Calculations on the (100) surface of HfZrCoSi2 (space group I-4m2) (5.7 Å film) with hybrid DFT (HSE06) (remark: doubtful) yield a vacuum work function of 3.96 eV.
With DFT (r2SCAN), we obtain for Y substituting for Mo (6-fold site) in Mo3B2 (space group P4/mbm) (1 in 18) a near-Fermi-level density of states (DOS, window half-width ≈ 0.4 eV) of 0.465 states/eV per atom.
With BLYP, we obtain for CoPtO<sub>2</sub> (space group R-3m) (remark: doubtful: the average over energy may be far from the value at the Fermi level itself, and can even change the other way) a near-Fermi-level density of states (DOS, window half-width ≈ 0.4 eV) of 0.245 states/eV per atom.
Calculations on a neutral native Sb interstitial in AgKCsSb (space group P2<sub>1</sub>/m) (32-atom supercell) with DFT (PBEsol) yield a M<sub>tot</sub> per cell of 0.999 Bohr magnetons and a highest spin moment of any atom of 0.188 Bohr magnetons.
With hybrid DFT (HSE06), we obtain for a neutral Au-on-Zn antisite defect (site 3 of 4) in Zn<sub>8</sub>AuMg<sub>3</sub> (space group Cm) (36-atom supercell) a near-Fermi-level density of states (DOS, window half-width ≈ 0.4 eV) of 0.204 states/eV per atom.
With hybrid DFT (HSE06), we obtain for a nanosheet of 14H-PbI<sub>2</sub> (space group P3m1) (number of layers: 1) a VBM depth below vacuum of 6.90 eV.
Calculations on a (0 1 0) slab of Sn<sub>5</sub>CdSe<sub>6</sub> (space group C2/m) (6.3 Å thick film) with TM (remark: doubtful: it includes the strain energy of another functional's geometry) yield a surface energy σ of 0.53 J/m².
With TM, we obtain for a neutral N vacancy in LaRuNAs (space group P4/nmm) (32-atom cell) a near-Fermi-level density of states (DOS, window half-width ≈ 0.4 eV) of 0.466 states/eV per atom.
With r2SCAN+rVV10, we obtain for Fe substituting for Nb (5-fold site) in γ-Nb4N3 (space group I4/mmm) (1 in 20) a near-Fermi-level density of states (DOS, window half-width ≈ 0.4 eV) of 0.386 states/eV per atom, a spin polarisation near the Fermi level of -0.93 %, a M<sub>tot</sub> per cell of 3.422 Bohr magnetons and a highest spin moment of any atom of 3.185 Bohr magnetons.
With DFT (r2SCAN), we obtain for an Al substitutional on B in AlB2-type ZrB<sub>2</sub> (space group P6/mmm) (1/16 substitution) a substitution energy of 3.25 eV.
Calculations on Au substituting for Co (site 2 of 2) in Ru3Co2NiCu2 (space group C222) (1 in 8) with r2SCAN+rVV10 yield a near-Fermi-level density of states (DOS, window half-width ≈ 0.4 eV) of 1.002 states/eV per atom, a spin polarisation near the Fermi level of -15.96 %, a M<sub>tot</sub> per cell of 23.44 Bohr magnetons and a highest spin moment of any atom of 1.963 Bohr magnetons.
With AM05, we obtain for an Ir substitutional on Mg in B4 MgSe (6.25% Ir doping) a calculated maximum gap around the Fermi energy of 0.659 eV and a calculated E<sub>LUMO</sub> − E<sub>HOMO</sub> of 0.659 eV. In the lab, undoped MgSe (zinc blende, F-43m) shows a band gap of 4.05 eV (300 K).
Calculations on a Mo substitutional on Cu in CuO (space group P4<sub>2</sub>/mmc) (1/16 substitution) with DFT (PBEsol) (remark: doubtful) yield a substitution energy of -0.53 eV.
With DFT (PBEsol), we obtain for NiIrCaP<sub>2</sub> (space group I-4m2) a near-Fermi-level density of states (DOS, window half-width ≈ 0.4 eV) of 0.602 states/eV per atom.
Calculations on a Pb substitutional on Sc in thortveitite (Sc<sub>2</sub>Si<sub>2</sub>O<sub>7</sub>) (1/6 substitution) with DFT (PBEsol) yield a M<sub>tot</sub> per cell of 0.999 Bohr magnetons and a highest spin moment of any atom of 0.256 Bohr magnetons.
With MACE-MPA-0 (machine-learned potential), we obtain for a neutral N interstitial defect in Ga<sub>2</sub>ZrMg (space group P4/mmm) (32-atom host supercell, chemical potentials taken from the elemental phases) an energy of formation of -1.02 eV.